{"compound": "Ti12O23(O2)", "space_group": "Cm, No. 8", "method": "r2SCAN meta-GGA", "bulk modulus K [GPa]": 189}
{"compound": "GeSb2S4", "space_group": "R-3m, No. 166", "method": "the study of doping limits (r2SCAN+rVV10, against HSE06's band edges)", "p-type doping limit relative to the valence band maximum [eV]": 0.57, "n-type doping limit below the conduction band minimum [eV]": 0.85}
{"compound": "WReCo2P2", "space_group": "Pmn21, No. 31", "system": "compare: mixture", "method": "BEEF-vdW", "DFT formation energy E_form (BEEF-vdW) [eV per atom]": -0.350, "BEEF-vdW ensemble spread in E_form [eV per atom]": 0.154, "ensemble error estimate for the energy with respect to the mixture of competing phases [meV/atom]": 80, "share of ensemble functionals that energetically favor it over the mixture of competing phases [%]": 40}
{"compound": "Ni9Ge4B2", "space_group": "I-42m, No. 121", "system": "C at an interstitial site (C_{i})", "method": "r2SCAN meta-GGA", "Eb of one added C atom [eV]": -2.39, "relaxation volume of one C interstitial [Å3]": 9.4, "change in total cell magnetisation on addition of one carbon atom [Bohr magnetons]": 0.00}
{"compound": "Si3As4O12", "space_group": "I-43d, No. 220", "method": "r2SCAN meta-GGA", "total magnetic moment per atom [μB per atom]": 0.00}
{"compound": "GaF3", "space_group": "R-3c, No. 167", "method": "r2SCAN+rVV10", "density ρ [g cm⁻³]": 4.73, "cohesive energy (E_coh) [eV per atom]": 4.37, "experimental value": "density 4.47 g/cm³ (298 K), cohesive energy 4.35 eV per atom (heats of formation)"}
{"compound": "NaGe30MoTe8Se24", "space_group": "R3m, No. 160", "method": "r2SCAN+rVV10", "remark": "the magnetic order is undecided", "total magnetic moment per atom [μB per atom]": 0.05}
{"compound": "GdHf3Ti8O23F", "space_group": "P1, No. 1", "method": "r2SCANh", "computed electronic band gap [eV]": 4.61}
{"compound": "LaCuI4", "space_group": "P4/nbm, No. 125", "method": "r2SCAN+D4", "atomic volume [A^3/atom]": 36.0}
{"compound": "GaOF", "space_group": "P-3, No. 147", "method": "r2SCAN+rVV10", "atomic volume [A^3/atom]": 10.8}
{"compound": "MgIn2Te4", "space_group": "I-4, No. 82", "method": "GGA-PBEsol", "density ρ [g cm⁻³]": 5.25, "E_compound − E_competing phases [meV/atom]": -7, "experimental value": "MgIn2Te4 (β-Cu2HgI4 type, I-42m): density 5.39 g/cm³"}
{"compound": "BaZn3S4", "space_group": "P3121, No. 152", "method": "HSE06 hybrid DFT", "computed electronic band gap [eV]": 3.21}
{"compound": "CrVO4", "space_group": "Cmmm", "method": "r2SCAN meta-GGA", "ΔHf [eV per atom]": -2.43}
{"compound": "CsLuSc2Hf2N6", "space_group": "P-3m1, No. 164", "method": "r2SCAN meta-GGA", "total magnetic moment per atom [μB per atom]": 0.00}
{"compound": "Ba2SeF2", "space_group": "I4/mmm, No. 139", "method": "r2SCAN+rVV10", "G [GPa]": 22, "modulus of elasticity in tension [GPa]": 58}
{"compound": "KNaGa2Ti4O12", "space_group": "P21/m", "method": "HSE06 with spin-orbit coupling", "spin–orbit lowering of the HSE06 gap Eg [eV]": 0.00}